Computed values

crystal; space group; system; theory; remark; result; lab value
YScInN3; I4mm; -2% biaxial strain in the (100) plane; GLLB-SC; -; hole effective mass m_h* harmonically averaged over directions 0.516 m_0; -
KLaHf2O6; No. 38; at 4 GPa; PBEsol; -; calculated electronic band gap 3.48 eV; -
Ba4AlGa3Si4H4; No. 156; -; MACE-MPA-0 (machine-learned potential); without LO-TO splitting; top zone-centre optical mode 1212 cm⁻¹; -
magnesium oxide (MgO); -; -; vdW-DF-C09; -; heat of formation -3.08 eV per atom; formation enthalpy -143.9 kcal/mol (rock salt)
ScAl5WO12; No. 1; -; PBE; -; "mass density 4.969 g/cm³; mean nearest-neighbour distance 1.890 angstrom; a-axis length 5.595 angstrom; b 5.779 angstrom; lattice constant c 6.018 angstrom; ⟨d⟩ from the Sc site to its 6 NNs 2.134 angstrom"; -
InGaO3; No. 167; -; SevenNet-0 (machine-learned potential); -; heat of formation -1.61 eV per atom; -
Li9Sn4; No. 194; -; PBE; -; density of electronic states g(E) within roughly 0.4 eV on either side of the Fermi level 0.237 states/eV per atom; -
Eu3La4Pd3; P63mc; -; PBE+U; -; maximum spin magnetic moment on a single atom 6.800 μB; -
barium triselenide (BaSe3); No. 113; +3% uniaxial strain along [100], other dimensions held; PBEsol; -; "mean nearest-neighbour distance 2.637 angstrom; smallest first-neighbour distance of barium 3.334 angstrom; d_max from Ba to its first coordination shell 4.134 angstrom"; -
Sn2GeSe3; No. 164; -1.5% biaxial strain in the (0001) plane; rev-vdW-DF2; -; calculated electronic band gap 0.00 eV; -
Fe3Pd; No. 164; -; EAM (force field); without LO-TO splitting; top zone-centre optical mode 250 cm⁻¹; -
W2Sn2SeTe7; Pm; -; optB88-vdW; -; V/N 30.6 Å^3/atom; -
AuGa3; No. 38; +3% shear strain between [010] and [100]; PBEsol; -; "mean nearest-neighbour distance 2.686 angstrom; smallest first-neighbour distance of gallium 2.678 angstrom; d_max from Ga to its first coordination shell 3.057 angstrom"; -
WSiC2; No. 156; -; PET-MAD-S 1.6 (machine-learned potential); without LO-TO splitting; top zone-centre optical mode 821 cm⁻¹; -
IrCoNi2Si4; No. 6; +1.5% biaxial strain in the (001) plane; PBEsol; -; "density of electronic states g(E) within roughly 0.2 eV on either side of the Fermi level 0.374 states/eV per atom; energy difference ΔE with respect to the unstrained lattice 5.473 meV atom⁻¹; avg. in-plane stress (+ = tension) 4.739 GPa"; -
ThCu4Al8; No. 139; -; PET-OMat-S (machine-learned potential); -; "single-crystal elastic constant C44 51.55 GPa; isotropic Poisson ratio (VRH) 0.276; longitudinal sound speed in the polycrystalline material 5.479 km s⁻¹; isotropic aggregate V_S 3.049 km s⁻¹; Debye temperature derived from elastic moduli 403.6 K"; -
Mg2HfGeO6; No. 146; -; PBE; -; CBM effective mass 0.48 m_0; -
W4As3Te2I3; No. 6; -; PBE+D3(BJ); doubtful; "mass density 9.610 g/cm³; lattice constant c 13.29 angstrom; ⟨d⟩ from the I site to its 3 NNs 2.893 angstrom"; -
CoAgAl2; No. 123; -; PBEsol; -; lowest optical phonon frequency at Γ (imaginary shown as negative) 89.82 cm⁻¹; -
Al4HfZrC5; R3m; -3% biaxial strain in the (0001) plane, other dimensions held; r2SCAN; -; "mean nearest-neighbour distance 2.040 angstrom; smallest first-neighbour distance of carbon 1.894 angstrom; d_max from C to its first coordination shell 2.337 angstrom"; -
paraelectric LiNbO3; R-3c; -0.5% biaxial strain in the (0001) plane; PET-MAD-S 1.6 (machine-learned potential); -; "energy difference ΔE with respect to the unstrained lattice 0.455 meV atom⁻¹; avg. in-plane stress (+ = tension) -1.393 GPa"; -
TiCoAgAl; P4mm; -; PBE; -; "ħω_p,c 3.321 eV; directionally averaged resistivity–mean free path product 11.33 10⁻¹⁶ Ω m²; in-plane ρλ product 9.317 10⁻¹⁶ Ω m²; ρλ figure of merit for c-axis transport 19.94 10⁻¹⁶ Ω m²"; -
Ba3Hf2ZrO9; P-3m1; -; PBEsol; doubtful; hole effective mass m_h* harmonically averaged over directions 1.164 m_0; -
phosphorus pentaselenide (P2Se5); No. 43; +1.2% biaxial strain in the (100) plane; PBEsol; -; "a-axis length 10.04 angstrom; b 22.73 angstrom; lattice constant c 6.966 angstrom; mass density 3.816 g/cm³; mean nearest-neighbour distance 2.169 angstrom; smallest first-neighbour distance of selenium 2.074 angstrom"; -
Pt3PdSi4; No. 6; +1.5% uniaxial strain along [100]; PBEsol; -; "density of electronic states g(E) within roughly 0.2 eV on either side of the Fermi level 0.242 states/eV per atom; energy difference ΔE with respect to the unstrained lattice 1.724 meV atom⁻¹; uniaxial stress σ (positive in tension) 2.534 GPa"; -
ordered Mg0.5Zn0.5O; No. 115; +0.75% biaxial strain in the (001) plane; r2SCAN; -; V/N 11.8 Å^3/atom; -
CsLiMoSe4; No. 216; -; PET-MAD-S 1.6 (machine-learned potential); without LO-TO splitting; top zone-centre optical mode 371 cm⁻¹; -
SrCaHfPbO6; F-43m; -; revTPSS; -; CBM effective mass 0.31 m_0; -
Al2Cd; No. 139; -; PBE; doubtful; density of electronic states g(E) within roughly 0.2 eV on either side of the Fermi level 0.376 states/eV per atom; -
ordered W0.5Mo0.5O3; No. 35; +3% uniaxial strain along [001]; PBEsol; doubtful; hole effective mass m_h* harmonically averaged over directions 1.480 m_0; -
ordered PbS0.5Se0.5; -; atomically thin sheet, +2% biaxial strain in its plane; PBE; doubtful; hole effective mass m_h* harmonically averaged over directions 0.328 m_0; -
B11 TiCu; -; at 4 GPa; PBE; without LO-TO splitting; top zone-centre optical mode 312 cm⁻¹; -